Calculated properties

| Crystal | Space group | System | Method | Remark | Result |
|---|---|---|---|---|---|
| SnSi7 | P3m1 | neutral Si vacancy (site 3 of 7), 32-atom cell | GFN1-xTB (tight binding) | - | density of states within about 0.4 eV of the Fermi level 0.240 states/eV per atom |
| ordered Ta0.5Nb0.5C | R-3m | W_Nb defect, on 1 of 7 sublattice sites | GGA-PBE | - | density of states within about 0.4 eV of the Fermi level 0.352 states/eV per atom |
| ordered NiGe0.25Si0.75 | Pm | - | revTPSS | - | density of states within about 0.4 eV of the Fermi level 0.301 states/eV per atom |
| Hf2ZrTi2N5 | I4/mmm | O_N defect (next to 4 Hf, 1 Ti and 1 Zr), 20% O-doped | GGA-PBE | - | density of states within about 0.4 eV of the Fermi level 0.366 states/eV per atom |
| Zr4H7O | P-43m | neutral Zr_i defect, supercell size: 24 atoms | GGA-PBE | - | density of states within about 0.4 eV of the Fermi level 0.248 states/eV per atom |
| LaY | R3m | - | DFT-LDA | - | density of states within about 0.4 eV of the Fermi level 1.465 states/eV per atom |
| η-MgZn2 | P63/mmc | Pb substituting for Mg, 1 in 12 | PW91 | - | density of states within about 0.4 eV of the Fermi level 0.262 states/eV per atom |
| W3GeSi5 | Fmm2 | As substituting for Si (next to 3 Ge, 2 Si and 5 W), 1 in 15 | GGA-PBE | - | density of states within about 0.4 eV of the Fermi level 0.178 states/eV per atom |
| Ag5InSn2 | Pmm2 | Ga substituting for Sn (site 2 of 2), 25% Ga | GGA-PBEsol | - | density of states within about 0.4 eV of the Fermi level 0.310 states/eV per atom |
| Li2Ga2AlGe | P1 | - | r²SCAN+rVV10 | - | density of states within about 0.4 eV of the Fermi level 0.245 states/eV per atom |
| CoCu3 | Pm-3m | - | RPBE | doubtful | density of states within about 0.4 eV of the Fermi level 1.028 states/eV per atom; spin polarisation near the Fermi level -69.91 % |
| WMo2CrN4 | P3m1 | neutral Mo vacancy (site 2 of 2), 32-atom cell | GGA-PBE | doubtful | density of states within about 0.4 eV of the Fermi level 0.521 states/eV per atom |